5-layer stack of WSe2 in AbA CaC AcA BaB AbA stacking, stacking listed bottom to top, anions in uppercase by DFT (LDA) (remark: not checked against measurements) → ⟨φ⟩_2 − ⟨φ⟩_1 (layer averages of the electrostatic potential at the atoms, numbered from the lowest layer) 76.7 mV, ⟨φ⟩_3 − ⟨φ⟩_2 (layer averages of the electrostatic potential at the atoms, numbered from the lowest layer) 2.2 mV, ⟨φ⟩_4 − ⟨φ⟩_3 (layer averages of the electrostatic potential at the atoms, numbered from the lowest layer) 63.0 mV, ⟨φ⟩_5 − ⟨φ⟩_4 (layer averages of the electrostatic potential at the atoms, numbered from the lowest layer) -12.1 mV
5-layer stack of WS2 in AbA BcB CaC BcB AbA stacking, stacking listed bottom to top, anions in uppercase by optB86b-vdW (remark: not checked against measurements) → ⟨φ⟩_2 − ⟨φ⟩_1 (layer averages of the electrostatic potential at the atoms, numbered from the lowest layer) -49.5 mV, ⟨φ⟩_3 − ⟨φ⟩_2 (layer averages of the electrostatic potential at the atoms, numbered from the lowest layer) -56.6 mV, ⟨φ⟩_4 − ⟨φ⟩_3 (layer averages of the electrostatic potential at the atoms, numbered from the lowest layer) 56.6 mV, ⟨φ⟩_5 − ⟨φ⟩_4 (layer averages of the electrostatic potential at the atoms, numbered from the lowest layer) 49.5 mV